Computed values

Compound & Case & Theory & Remark & C_Q(¹¹⁵In) [MHz] \\
\hline
low-density a-InGaZnO₄ (ρ = 5.24 g/cm³) & In atom (bonded to 4 O; to 5 O without the defect; 2.55 Å from the defect) at an O vacancy (charge +2; the missing O was bonded to 2 In and 1 Ga; nearest metals In at 2.4 Å, Ga at 2.5 Å, In at 2.6 Å, Ga at 3.2 Å and In at 3.4 Å) & HSE06 on r2SCAN geometries & such values missed their lab check, which had only other elements; a learned potential made the glass & 356 \\